DFT results

stannite-type AZTS; CHGNet 0.3.0 (machine-learned potential); max. Γ phonon freq. (computed cell) 298.6 cm-1
Ba2RuZnN (P4/mmm, tetragonal); HSE06 hybrid DFT; frequency of the lowest Γ-point optical mode (negative values denote imaginary frequencies) 25.52 cm-1
NaIrS2 (P-3m1); r2SCAN meta-GGA; volume per atom 18.0 A^3/atom
SnCSi6 (Pmm2, orthorhombic); HSE06 hybrid DFT; electronic density of states near the Fermi level (within about 0.4 eV) 0.073 states/eV per atom; Hill-averaged shear modulus G_H 65.76 GPa; Hill-averaged Young's modulus 161.0 GPa; max. Γ phonon freq. (computed cell) 670.6 cm-1; ΔE_mix vs. Pmmn SnSi3 and Pmmn CSi3 151.8 meV atom⁻¹; isotropic Poisson ratio (VRH) 0.224
AuCuGa4 (P4/mmm, tetragonal); SOGGA; electronic density of states near the Fermi level (within about 0.2 eV) 0.291 states/eV per atom
MgCuGa (P-62m); DFT (PBEsol); electron-phonon resistivity at 300 K 10.9 uOhm cm
Hf2TiAlC4 (Pmmm); DFT (PBEsol); Debye temperature Θ_D from the average sound velocity 600.8 K
ordered CaZn2Al0.5Ga1.5 (C222, orthorhombic); DFT (PBEsol); electronic density of states near the Fermi level (within about 0.4 eV) 0.345 states/eV per atom; max. Γ phonon freq. (computed cell) 268.5 cm-1; ΔE_mix vs. I4/mmm CaZn2Al2 and I4/mmm CaZn2Ga2 -1.445 meV atom⁻¹
Zn2SiO4-III (Pnma), -1% biaxial strain in the (010) plane; r2SCAN meta-GGA; computed direct band gap 3.380 eV; vs experimental value: unstrained Zn2SiO4 (willemite, R-3): band gap 5.4 eV
NbVN2 (Imm2), +2.4% uniaxial strain along [001], other dimensions held; DFT (PBEsol) (remark: doubtful); intraband plasma frequency ω_p (isotropic average) 1.649 eV
BeZn3Te4 (I-42m, tetragonal); DFT (PBEsol); low-frequency dielectric constant 10.8
Hf2InN (P63/mmc, hexagonal), (11-20) plane strained biaxially by +3%, remaining dimensions unchanged; r2SCAN meta-GGA; frequency of the lowest Γ-point optical mode (negative values denote imaginary frequencies) 44.99 cm-1
Al2S2Te (I41md, tetragonal); DFT-LDA (remark: doubtful: it includes the strain energy of another functional's geometry); heat of formation -0.96 eV per atom
Mg4ZnCu3 (P4/mmm, tetragonal); MS0; electronic density of states near the Fermi level (within about 0.2 eV) 0.261 states/eV per atom
LuYTl2Te3S (Pm, monoclinic); TPSS; computed direct band gap 1.151 eV
CdHgZn2Te4 (I-4); HSE06 hybrid DFT; computed band gap E_g 1.36 eV
MgTiF6 (magnesium fluorotitanate) (C2/m, monoclinic); HSE06+BSE; E_b (lowest direct exciton) 3.614 eV; lowest bright exciton energy 4.597 eV; BSE refractive index at 589 nm 1.571
Ga3Al3TeSe2S3 (P31m, trigonal), (0001) plane strained biaxially by +2%; DFT-LDA; computed band gap E_g 1.00 eV
Na2TaBiO6 (R3, rhombohedral), (0001) plane strained biaxially by -1.6%; r2SCAN meta-GGA; low-frequency dielectric constant 29.2
K2InH5 (P4/mmm, tetragonal); N12; heat of formation 0.09 eV per atom
Cu2TlAlSe3S (P1, triclinic); r2SCAN+SOC; volume per atom 22.6 A^3/atom
RbNaBr2 (P4/nmm); DFT (PBEsol); relative permittivity ε_r (electronic contribution, averaged over directions) 2.585; n_∞ (orientational average) 1.608; linear birefringence (e-ray index minus o-ray index) -0.007
Nb3C2 (R-3c, rhombohedral), using the Zr3C2 cell parameters; DFT (PBEsol) (remark: doubtful); phonon contribution to the basal-plane electrical resistivity at 300 K 145.4 uOhm cm; phonon contribution to the c-axis resistivity at 300 K 67.35 uOhm cm; electron-phonon mass enhancement parameter λ 1.145; electron mean free path λ (300 K) 1.454 nm
KLi2Sb (Amm2, orthorhombic); DFT (PBEsol) (remark: doubtful: the cell's symmetry or starting geometry may have kept it from a lower structure); volume per atom 29.1 A^3/atom